formula; space group; system; method; remark; result
HfO2; Pca21, #29; interstitial hydrogen atom complexed with oxygen-site nitrogen, charge +1, spin 1/2, on the O site with 3 Hf at a mean 2.10 Å, about C1 symmetry, nucleus: Hf with 6 O at 2.03 to 2.25 Å and 1 N at 2.22 Å, 2.22 Å from the atom with the most spin; DD-PBE0 on HSE06 geometries; "this charge is never the stable one; the electron may be partly the host's own"; net spin on the atom (in its Voronoi cell) -0.005 electrons
4H-SiC; -; silicon-site scandium complexed with carbon-site chlorine, 4H polytype, charge +1, spin 1/2, on the quasi-cubic site of C and the quasi-cubic site of Si, about Cs symmetry, nucleus: Si with 4 C at 1.89 to 1.90 Å and 1 Si at 2.61 Å, 2.61 Å from the atom with the most spin, mean of 2 alike; DD-PBE0 on HSE06 geometries; -; net spin on the atom (in its Voronoi cell) 0.061 electrons
monoclinic ZrO2; P21/c, #14; zirconium-site technetium, charge -3, spin 1, about C1 symmetry, nucleus: Tc with 4 O at 1.98 to 2.13 Å and 2 Zr at 2.71 to 2.75 Å, part of the defect and with the most spin; PBEsol on HSE06 geometries; "this charge is never the stable one; the ground state is unsure"; net spin on the atom (in its Voronoi cell) 1.667 electrons
HfZrO4; Pc; W on Hf's site, polar orthorhombic phase, Hf and Zr in alternate (001) planes, charge 0, spin 1, about C1 symmetry, nucleus: Hf with 7 O at 2.05 to 2.25 Å, 3.53 Å from the atom with the most spin; HSE06; -; "net spin on the atom (in its Voronoi cell) 0.003 electrons; net d spin on the atom (in its PAW sphere) 0.002 electrons"
zincblende GaP; F-43m, #216; missing gallium atom complexed with gallium-site silicon, charge -1, spin 1/2, about C1 symmetry, nucleus: P with 4 Ga at 2.36 to 2.38 Å, 3.84 Å from the atom with the most spin, the lower in isotropic coupling's size of 2 such; r²SCAN on HSE06 geometries; -; net spin on the atom (in its Voronoi cell) 0.042 electrons